r²SCAN + SOC run on cubic pyrochlore silver metaantimonate (remark: The undoped crystal's own electrons and holes change the coefficient by 10 μV/K or more up to 10¹⁸ per cm³ at 600 K and up to 10¹⁹ at 900 K, and the second set's often at heavier doping and lower temperature too. Those values, of which some even have their sign reversed, hang on the gap, and on giving electrons and holes the same relaxation time. r2SCAN usually makes a gap too narrow. HSE06 gives these bands a gap of 2.00 eV; The holes are so heavy that they may hop rather than move in bands, which the calculation assumes) finished: 600 K conductivity-to-relaxation-time ratio (undoped) = 0.0046 ×10¹⁸ per Ω m s, 900 K conductivity-to-relaxation-time ratio (undoped) = 0.13 ×10¹⁸ per Ω m s
HSE06 + SOC run on Ba5P4 (barium phosphide) (Cmce) finished: 900 K conductivity-to-relaxation-time ratio (undoped) = 0.0010 ×10¹⁸ per Ω m s
r²SCAN + SOC run on AuRhS2 (gold rhodium sulfide) (R-3m) (remark: The undoped crystal's own electrons and holes change the coefficient by 10 μV/K or more up to 10¹⁸ per cm³ at 600 K and up to 10¹⁹ at 900 K, and the second set's often at heavier doping and lower temperature too. Those values, of which some even have their sign reversed, hang on the gap, and on giving electrons and holes the same relaxation time. r2SCAN usually makes a gap too narrow. HSE06 gives these bands a gap of 1.53 eV) finished: undoped conductivity σ along lattice vector a divided by scattering time τ at 600 K = 0.0039 ×10¹⁸ per Ω m s, undoped conductivity σ along lattice vector a divided by scattering time τ at 900 K = 0.11 ×10¹⁸ per Ω m s, intrinsic c-axis conductivity normalised by the relaxation time τ at 600 K = 0.0074 ×10¹⁸ per Ω m s, intrinsic c-axis conductivity normalised by the relaxation time τ at 900 K = 0.21 ×10¹⁸ per Ω m s
r²SCAN + SOC run on Sr2BiGaO6 (strontium bismuth gallium oxide) (I4/m) (remark: The undoped crystal's own electrons and holes change the coefficient by 10 μV/K or more up to 10¹⁹ per cm³ at 900 K, and the second set's often at heavier doping and lower temperature too. Those values hang on the gap, and on giving electrons and holes the same relaxation time. r2SCAN usually makes a gap too narrow. HSE06 gives these bands a gap of 1.80 eV) finished: 600 K conductivity-to-relaxation-time ratio (undoped) = 0.00070 ×10¹⁸ per Ω m s, 900 K conductivity-to-relaxation-time ratio (undoped) = 0.032 ×10¹⁸ per Ω m s
r²SCAN + SOC run on YZn3N3 (P63/mmc) (remark: The undoped crystal's own electrons and holes change the coefficient by 10 μV/K or more up to 10¹⁸ per cm³ at 900 K, and the second set's often at heavier doping and lower temperature too. Those values hang on the gap, and on giving electrons and holes the same relaxation time. r2SCAN usually makes a gap too narrow. HSE06 gives these bands a gap of 1.84 eV) finished: undoped conductivity σ along lattice vector a divided by scattering time τ at 600 K = 0.00062 ×10¹⁸ per Ω m s, undoped conductivity σ along lattice vector a divided by scattering time τ at 900 K = 0.022 ×10¹⁸ per Ω m s, intrinsic c-axis conductivity normalised by the relaxation time τ at 600 K = 0.00045 ×10¹⁸ per Ω m s, intrinsic c-axis conductivity normalised by the relaxation time τ at 900 K = 0.017 ×10¹⁸ per Ω m s
r²SCAN + SOC run on Ba2SrAl2As4 (barium strontium aluminum arsenide) (C2/m) (remark: The undoped crystal's own electrons and holes change the coefficient by 10 μV/K or more up to 10¹⁸ per cm³ at 600 K and up to 10¹⁹ at 900 K, and the second set's often at heavier doping and lower temperature too. Those values, of which some even have their sign reversed, hang on the gap, and on giving electrons and holes the same relaxation time. r2SCAN usually makes a gap too narrow. HSE06 gives these bands a gap of 0.76 eV) finished: conductivity-to-relaxation-time ratio (undoped, most conductive direction, 300 K) = 0.00014 ×10¹⁸ per Ω m s, conductivity-to-relaxation-time ratio (undoped, most conductive direction, 600 K) = 0.071 ×10¹⁸ per Ω m s, conductivity-to-relaxation-time ratio (undoped, most conductive direction, 900 K) = 0.77 ×10¹⁸ per Ω m s, undoped σ/τ along the second-best conducting axis at room temperature = 7.5e-05 ×10¹⁸ per Ω m s, undoped σ/τ along the second-best conducting axis at 600 K = 0.032 ×10¹⁸ per Ω m s, undoped σ/τ along the second-best conducting axis at 900 K = 0.28 ×10¹⁸ per Ω m s
r²SCAN + SOC run on Ag2SnTe3 (silver tin telluride) (Cmc2_1) (remark: The undoped crystal's own electrons and holes change the coefficient by 10 μV/K or more up to 10¹⁸ per cm³ at 300 K, up to 10¹⁹ at 600 K and up to 10²⁰ at 900 K, and the second set's often at heavier doping and lower temperature too. Those values, of which some even have their sign reversed, hang on the gap, and on giving electrons and holes the same relaxation time. r2SCAN usually makes a gap too narrow. HSE06 gives these bands a gap of 0.38 eV) finished: undoped conductivity σ along lattice vector a divided by scattering time τ at room temperature = 0.099 ×10¹⁸ per Ω m s, undoped conductivity σ along lattice vector a divided by scattering time τ at 600 K = 0.52 ×10¹⁸ per Ω m s, undoped conductivity σ along lattice vector a divided by scattering time τ at 900 K = 1.3 ×10¹⁸ per Ω m s, ratio of b-axis electrical conductivity to relaxation time at room temperature without doping = 0.13 ×10¹⁸ per Ω m s, ratio of b-axis electrical conductivity to relaxation time at 600 K without doping = 0.67 ×10¹⁸ per Ω m s, ratio of b-axis electrical conductivity to relaxation time at 900 K without doping = 1.9 ×10¹⁸ per Ω m s
r²SCAN + SOC run on ZrTi2N4 (zirconium titanium nitride) (Cmcm) (remark: The undoped crystal's own electrons and holes change the coefficient by 10 μV/K or more up to 10²¹ per cm³ at 300 K, up to 10²¹ at 600 K and up to 10²¹ at 900 K, and the second set's often at heavier doping and lower temperature too. Those values hang on the overlap, and on giving electrons and holes the same relaxation time. r2SCAN can close a real gap. HSE06 gives these bands no gap) finished: intrinsic c-axis conductivity normalised by the relaxation time τ at room temperature = 47 ×10¹⁸ per Ω m s, intrinsic c-axis conductivity normalised by the relaxation time τ at 600 K = 46 ×10¹⁸ per Ω m s, intrinsic c-axis conductivity normalised by the relaxation time τ at 900 K = 46 ×10¹⁸ per Ω m s